First-principles data

| formula | system | functional | remark | E_B(Co 2p3/2) − E_B(substrate Co 2p3/2) [eV] |
|---|---|---|---|---|
| bare Co(0001) surface | surface Co atom (bonded to 9 Co, and to Cl and Mo of the adsorbate; 0.2 Å above the adsorbate-free surface's top heavy atom) beside the adsorbed product of the step MoO2Cl2 → MoOCl2* + O*, at a coverage of 1.19/nm² | RPBE ΔSCF on r2SCAN+rVV10 geometries | its lab check passed, but had no case like this; the product may have lower forms; about the mean of a spin-split line | -0.14 |